Simulation summary

Formula, Symmetry, Functional, Result
spinel cobalt chromite, Fd-3m, Boltzmann equation in r2SCAN+U, κ_C/(κ_P + κ_C) at room temperature (r2SCAN+U phonon BTE) 1.22 %; mean phonon Γ/ω at room temperature (r2SCAN+U BTE) 0.44 %
TiV3O8, P1, Boltzmann equation in r2SCAN+U, κ_C/(κ_P + κ_C) at room temperature (r2SCAN+U phonon BTE) 9.56 %; mean relative phonon linewidth at room temperature (r2SCAN+U) 1.8 %
Cu2HgO4, I4_1/a, Boltzmann equation in r2SCAN+U, "κ_C/(κ_P + κ_C) at room temperature (r2SCAN+U phonon BTE) 6.70 %; κ_L,max/κ_L,min at room temperature from the r²SCAN+U phonon BTE 1.38; smallest principal value of the lattice thermal conductivity tensor at room temperature from the Boltzmann transport equation with r²SCAN+U 4.79 W/(m K); mean relative phonon linewidth at room temperature (r2SCAN+U) 1.8 %; κ_l,avg at room temperature from r²SCAN+U 5.40 W/(m K)"
LiNbO3-type ZnTiO3, R3c, Boltzmann equation in r2SCAN+U, "κ_C/(κ_P + κ_C) at room temperature (r2SCAN+U phonon BTE) 11.08 %; κ_L,max/κ_L,min at room temperature from the r²SCAN+U phonon BTE 1.13; smallest principal value of the lattice thermal conductivity tensor at room temperature from the Boltzmann transport equation with r²SCAN+U 5.25 W/(m K); mean phonon Γ/ω at room temperature (r2SCAN+U BTE) 3.33 %; κ_l,avg at room temperature from r²SCAN+U 5.47 W/(m K)"
NiAsO3, P1, Boltzmann equation in r2SCAN+U, κ_C/(κ_P + κ_C) at room temperature (r2SCAN+U phonon BTE) 3.71 %; mean phonon Γ/ω at room temperature (r2SCAN+U BTE) 1.95 %
LiCaP, Pnma, Boltzmann equation in r2SCAN+U, "κ_C/(κ_P + κ_C) at room temperature (r2SCAN+U phonon BTE) 4.00 %; κ_L,max/κ_L,min at room temperature from the r²SCAN+U phonon BTE 1.66; smallest principal value of the lattice thermal conductivity tensor at room temperature from the Boltzmann transport equation with r²SCAN+U 3.48 W/(m K); mean phonon Γ/ω at room temperature (r2SCAN+U BTE) 1.50 %; κ_l,avg at room temperature from r²SCAN+U 4.69 W/(m K)"
CaVSi2O6, C2/c, Boltzmann equation in r2SCAN+U, κ_C/(κ_P + κ_C) at room temperature (r2SCAN+U phonon BTE) 6.72 %; mean phonon Γ/ω at room temperature (r2SCAN+U BTE) 1.23 %
In2V2O7, C2/m, Boltzmann equation in r2SCAN+U, κ_C/(κ_P + κ_C) at room temperature (r2SCAN+U phonon BTE) 11.50 %; mean phonon Γ/ω at room temperature (r2SCAN+U BTE) 3.71 %